Simulation summary

According to PBEsol ΔSCF on r2SCAN geometries, an O atom (bonded to 1 Al at 1.77 Å and 2 Hf at 2.12 to 2.16 Å; bonded to the added Al; 2.1 Å into the amorphous HfO2 from the electrode's outer plane) at Al on Ti's site (0.9 Å outside the electrode's outer plane) in a stack of TiN(001)/a-HfO2/TiN(001) stack with 5.2 extra O atoms per nm² (remark: atoms' shifts narrowly missed their lab check; one small model of the interface; the stack has a lower, rebuilt form; includes a wider rearrangement of the stack; atoms move off their sites) has a core-level O 1s binding-energy shift (relative to the same atom without the defect) of 0.59 eV, an initial-state part of the O 1s shift (relative to the same atom without the defect) of -0.27 eV and a final-state (screening) part of the O 1s shift (relative to the same atom without the defect) of 0.86 eV.

According to PBE0-D3(BJ)//ωB97M-V, the gas-phase reaction CoCl2(tmeda) + H2 → CoHCl(tmeda) + HCl (tmeda: tetramethylethylenediamine) (remark: not checked against measurements; the saddle lies below the separated products; oxidative addition wasn't searched) has an activation enthalpy at 298 K (one step, from separated reactants) of 103.8 kJ/mol.